First-principles data

tetragonal Fe4Hf4Ge7 (space group I4/mmm, tetragonal) / PBEsol with spin-orbit coupling in second variation / magnetocrystalline anisotropy constant K (PBEsol): -0.277 MJ/m³ / MCA energy per magnetic site at the PBEsol level: -0.099 meV / orbital magnetic moment of the most magnetic atom (PBEsol): 0.085 μB